formula, space group, case, method, remark, γ_surf [J/m2]
KBaBAs2O8, Cc, (110) surface, r²SCAN, may be polar, 0.65